Computed values

rhombohedral LaAlO3 (space group R-3c), W on Al's site / HSE / shortest W–O bond length, q = +3: 1.89 angstrom / W off-site displacement, q = +3: 0.00 angstrom / shortest W–O bond length, q = +2: 1.89 angstrom / W off-site displacement, q = +2: 0.00 angstrom / shortest W–O bond length, q = +1: 1.97 angstrom / W off-site displacement, q = +1: 0.00 angstrom
Mo(110), with half a layer of O in threefold hollows (2×1), band of the Mo-N stretch of NH2 bonded to Mo and N (mixed with the skeletal bend at NH bonded to two Mo and N; one mode per cell) at the reacting site after the step N2H4 → NHNH2* + H* (N2H4 dissociates at a bond to H), 1.1 nm² cell / GGA-PBEsol (remark: the product may have lower forms) / average length of the stretching bonds: 2.257 angstrom
fluorinated beta-Ga₂O₃(010), 11.6 F/nm², ligand transfer F* + TiCl4 → Cl* + TiFCl3, which hands Cl to a top Ga atom (originally bonded to 3 F and 2 O), surface area of 1.37 nm² per cell / HSE06-D3(BJ)//r²SCAN+rVV10 (remark: not checked against measurements; the surface is metastable, as it has a lower form) / ΔE_min of the bound states found relative to the separated reactants: -2.02 eV / ΔE_reaction, most strongly bound state found to noninteracting products: 1.35 eV
wurtzite gallium mononitride (space group P6₃mc, #186), (Fe_Ga–Nᵢ) defect complex, charge -1, spin 3/2, about Cs symmetry, nucleus: N with 3 Ga at 1.91 Å and 1 Fe at 2.10 Å, 2.1 Å from the atom with the most spin / HSE / p-orbital spin population in the atom's PAW sphere: 0.031 electrons
the aqueous cleavage of the Si-O bond of Si(OSiH3)(OH)F-OSiH3 (a cluster model of SiO2) by F⁻ with NH4⁺, 3 further explicit waters, etchant at 1 mol/L, its parts already together, an alternative to the lowest path found, associative path / r²SCAN-D4/SMD//B3LYP-D4 (remark: this method missed its lab check) / maximum Gibbs energy rise from the reactants or any minimum to a later transition state at 25 °C: 57.8 kJ/mol
Cl-terminated Si(001)-(2×1), band of the symmetric Si-Cl stretch of Cl bonded to Si (mixed with the Ge-Si stretch of Si bonded to three Cl and Ge; one mode per cell) at the reacting site after the step SiCl2(g) + Cl* → SiCl3* (at a surface Ge atom next to Ge), in-plane cell area of 2.4 nm² / rev-vdW-DF2 (remark: not checked against measurements; the product may have lower forms) / infrared band strength per cell for out-of-plane polarisation: 18 km/mol
lead monoselenide (space group Fm-3m, #225), cleavage along the (110) plane, interlayer spacing 2.18 Å at the cut, mixed Pb/Se termination on both faces / r²SCAN / dangling-bond density of the as-cut surface: 14.8 per nm² / longitudinal modulus along the plane normal: 89 GPa
wurtzite AlN with 8.33% Ca and 8.33% Sn on the cation sublattice, unstressed, one Al₄₀Ca₄Sn₄N₄₈ SQS, +P to −P along the lowest unconstrained path located, 48 f.u. switched / r²SCAN+rVV10 / volume per cation site at the transition state: 22.78 Å3 / c/a ratio at the transition state: 1.597 / calculated E_g (at the transition state): 2.51 eV
reaction Mo(cyclo[CCHCHCHCHCH])(C6H6)* → Mo(C6H6)* + cyclo[CCHCHCHCHCH]* on Mo/Si-terminated tetragonal MoSi2(110) / RPBE//rev-vdW-DF2 / forward barrier E_a,fwd, referenced to the adsorbed reactant: 0.69 eV
interstitial O in amorphous InGaZnO4 of low density (5.53 g/cm³), at a site where it rests at charge 0 as a peroxide ion, with O bonded to Ga at 1.94 Å, In at 2.19 Å, and O bonded to Ga at 2.02 Å, In at 2.14 Å / HSE06 (relaxed in HSE06) (remark: a learned potential made the glass; not checked against measurements, and a related check on crystals missed; the RPA puts such levels lower in energy; one site in one model) / (0/2-) charge transition level below the CBM: 1.14 eV
amorphous In-Ga-Zn-O (In:Ga:Zn = 3:1:2), O atom (bonded to 2 In, 1 Ga and 1 Zn; 2.67 Å from the defect) at interstitial H (charge -1; as H on metal; nearest metals In at 1.8 Å, Zn at 2.0 Å, Ga at 2.7 Å, In at 2.8 Å and Zn at 2.9 Å) / LAK on r²SCAN geometries (remark: such values missed their lab check; a learned potential made the glass; usually not the lowest form at this charge; includes a lasting rearrangement of the glass) / ¹⁷O quadrupole coupling constant (C_Q): -3.12 MHz
AlN(10-10) with coadsorbed NH₂ and H, one on each first-layer Al and N atom, respectively, C atom (bonded to 3 H and Al; C-Al 1.95 Å) of intact adsorbed AlMe2Cl, θ = 1.08 nm⁻² / r²SCAN ΔSCF on r²SCAN+rVV10 geometries (remark: not checked against measurements) / C 1s CLS (reference: C bonded to 3 H and Al in AlMe2Cl gas): -2.50 eV / initial-state contribution to the C 1s core-level shift relative to C bonded to 3 H and Al in gaseous AlMe2Cl: -1.60 eV / screening contribution to the C 1s CLS relative to gas-phase DMACl (C bonded to 3 H and Al): -0.90 eV
α-cristobalite SiO₂ cut along the (101) plane and hydroxylated to 4.9 Q³ Si–OH groups per nm², etch step (*O)SiF3 + H2O(g) + H2O(g) → *OH + H2O(g) + SiF3(OH)(g) (H2O breaking the last Si-O back bond, with a second H2O as the proton's relay; once the site has reacted with 2 HF), simulation cell of 1.63 nm² / r²SCAN+rVV10 / r(O–H) (newly formed bond, product): 0.97 angstrom
the gas-phase dissociative ionization e⁻ + Cu(nacnac)(CNMe) → Cu(nacnac) + CNMe⁺ + 2 e⁻, CNMe: methyl isocyanide, nacnac: N,N'-dimethyl-2,4-pentanediiminato / PBE0-D3(BJ)//ωB97X-D3(BJ) (remark: not checked against measurements) / thermodynamic threshold energy at 0 K: 12.73 eV
amorphous In-Ga-Zn oxide (In:Ga:Zn = 3:2:1), metal atom (of those within 4 Å) whose 1s level changes most at an O vacancy (charge +2) / LAK on r²SCAN geometries (remark: such values missed their lab check; a learned potential made the glass; some sites include a lasting rearrangement of the glass) / mean absolute ⁷¹Ga NQCC (C_Q) across 9 sites where that atom is Ga: 23.9 MHz / lowest absolute value of e²qQ/h (C_Q) for ⁷¹Ga among 9 such sites occupied by gallium: 9.4 MHz / maximum magnitude of C_Q(⁷¹Ga) over 9 such Ga sites: 38.3 MHz / 1σ variability of the ⁷¹Ga QCC magnitude (C_Q) among 9 Ga sites: 9.6 MHz
amorphous In-Ga mixed oxide with a molar In-to-Ga ratio of 2:1, 12 non-hydroxyl O atoms (those within 4 Å of the defect) at interstitial H (charge -1; as a hydroxyl; nearest metals Ga at 2.4 Å, In at 2.6 Å, Ga at 2.8 Å, In at 3.0 Å and In at 3.1 Å) / r²SCAN (remark: not checked against measurements; a learned potential made the glass; metals trap two of the electrons, and in HSE06 such forms are almost never as stable as charge +1; without the cell's charged background, about 0.2 eV higher per unit of positive charge) / mean O 1s binding energy shift in the initial-state approximation, relative to the same atoms without the defect: -0.24 eV
β-Si₃N₄(0001) slab capped with 6.0 NH₂/nm² and 6.0 NH/nm², etch step (*N)SiF3 + COF2(g) → *N(COF) + SiF4(g) (COF2 breaking the last Si-N back bond; once the site has reacted with 2 HF; the site also has a dative bond), simulation cell of 1.50 nm² / r²SCAN+rVV10 (remark: other bonds change too; the reference surface relaxed to a lower form; the saddle covers only a later part of the step) / ZPE(TS) − ZPE(adsorbed reactant): -0.04 eV / vibrational zero-point correction to the saddle-point energy relative to the infinitely separated reactants: -0.01 eV
luzonite-type Ga₃AlAs₄, Fe_Ga, ordered alloy / HSE / shortest Fe–As bond length, q = 0: 2.45 angstrom / Fe off-site displacement, q = 0: 0.00 angstrom / shortest Fe–As bond length, q = -1: 2.46 angstrom / Fe off-site displacement, q = -1: 0.00 angstrom
elementary step CoCl₂* → CoCl* + Cl* over Co/Si-terminated CoSi(100) with 20.5 Co adatoms per nm², in-plane cell area 1.17 nm² / rev-vdW-DF2 / TS Co···Cl distance (bond cleavage): 2.48 angstrom / ν‡ (magnitude of the imaginary frequency, fixed slab): 57 1/cm / net Bader charge of the adsorbate at the transition state: -0.69 e / zero-point energy contribution to the forward activation barrier: -0.01 eV
amorphous In-Ga mixed oxide with a molar In-to-Ga ratio of 1:5, Ga atom (bonded to 5 O; 3.98 Å from the defect) at interstitial H (charge -1; as H on metal; nearest metals Ga at 1.5 Å, Ga at 2.7 Å, Ga at 2.9 Å, In at 3.2 Å and Ga at 3.3 Å) / r²SCAN (remark: such values missed their lab check; a learned potential made the glass; usually not the lowest form at this charge; includes a lasting rearrangement of the glass) / C_Q (e²qQ/h) of ⁷¹Ga: -27.1 MHz / asymmetry parameter of the nuclear quadrupole interaction: 0.64
zinc-blende ZnTe, Mn_Zn, global-minimum configuration found for each charge state / HSE (remark: not checked against measurements) / isotropic elastic dipole in charge state 0 (positive for lattice expansion): 2.0 eV
Hf₀.₅Zr₀.₅O₂ (polar orthorhombic, Pca2_1) co-doped with La on 6.25% and Gd on 6.25% of cation sites, with charge-compensating vacancies on 3.12% of the O sublattice, fully relaxed, one Hf₁₄Zr₁₄La₂Gd₂O₆₂ special quasirandom structure (SQS), single-domain, x_1 along the long axis and x_3 along P, with P referenced to fluorite / r²SCAN (remark: not checked against measurements) / e33 piezoelectric coefficient: -0.83 C m⁻² / e31 piezoelectric coefficient: -0.74 C m⁻² / e32 piezoelectric coefficient: -1.05 C m⁻² / e15 piezoelectric coefficient: 0.08 C m⁻² / e24 piezoelectric coefficient: 0.67 C m⁻²
Si-O bond breaking in SiF₃-OSi(CH₃)₃ by water attack in aqueous solution, as a cluster model of a silylated oxide or low-k film, extra explicit H2O: 3, medium: pure water, mechanism: associative / ωB97M-V/SMD//B3LYP-D4 (remark: this method missed its lab check) / ΔE_elec of the H-transfer transition state TS2 vs. separated reactants: -23.9 kJ/mol
gaseous AlF2I, name: difluoroiodoaluminium / G0W0@ωB97X-D3(BJ)//ωB97X-D3(BJ) / ionisation energy of occupied level 1, counted from the highest, degenerate levels grouped: 10.9 eV